## rutile TiO$_2$ with 1 Ti replaced by Al and 1 by P in a supercell of 8 formula units, lowest in energy of the arrangements tried, cell shape and volume relaxed, space group P1
DD-PBE0 on r2SCAN+rVV10 geometries results
remark: not checked against measurements
calculated band-gap energy: 4.0 eV

## monoclinic (P21/c) ZrO2 with Ge on 6.25% of the cation sites, clamped to the polar phase's (111) plane at 0% biaxial strain, in its own lowest orientation, one quasi-random Zr30Ge2O64 cell
PBEsol results
remark: not checked against measurements; the monoclinic phase is strongly distorted
calculated band-gap energy (counting any defect levels): 3.8 eV

## polar orthorhombic (Pca21) Hf$_{0.5}$Zr$_{0.5}$O$_2$ with Lu on 6.25% of the cation sites and compensating vacancies on 1.56% of the O sites, (111) film, +2% epitaxial strain, one Hf$_{15}$Zr$_{15}$Lu$_2$O$_{63}$ SQS supercell
r2SCAN results
remark: not checked against measurements
calculated band-gap energy (counting any defect levels): 3.9 eV

## Sc-substituted AlN (layered hexagonal, no buckling allowed, 33.3 cation% Sc in total, packed plane by plane into adjoining basal planes), Al$_{32}$Sc$_{16}$N$_{48}$ cell at its equilibrium lattice parameters
HSE06 on r2SCAN+rVV10 geometries results
remark: this method missed its lab check
calculated band-gap energy (counting any defect levels): 3.4 eV

## antipolar orthorhombic (Pbca) HfO$_2$ doped with 3.12 cat.% C, fully relaxed Hf$_{31}$CO$_{64}$ supercell, one special quasi-random structure
LDA results
remark: not checked against measurements
calculated band-gap energy (counting any defect levels): 3.7 eV

## tetragonal (P42/nmc) HfO2 with Gd on 12.5% of the cation sites, Ce on 6.25% of the cation sites and compensating vacancies on 3.12% of the O sites, stress-free, one quasi-random Hf26Gd4Ce2O62 cell
LDA results
remark: not checked against measurements; the tetragonal cell is distorted, and is tetragonal only on average; 4f levels left out
calculated band-gap energy (counting any defect levels): 1.9 eV

## Ce-doped polar orthorhombic ZrO$_2$ (Pca2₁) with Ce on 6.25% of cation sites, (111) film, +2% epitaxial strain, one Zr$_{30}$Ce$_2$O$_{64}$ SQS supercell
r2SCAN+rVV10 results
remark: not checked against measurements
calculated band-gap energy (counting any defect levels): 2.3 eV

## polar orthorhombic (Pca21) ZrO$_2$ with Sr on 3.12% of the cation sites and compensating vacancies on 1.56% of the O sites, ε = +1% (biaxial), (111) film, Zr$_{31}$SrO$_{63}$ SQS supercell, uniform P reversal, spacer and polar layers trading places
HSE06 on r2SCAN+rVV10 geometries results
calculated band-gap energy (at the transition state): 5.3 eV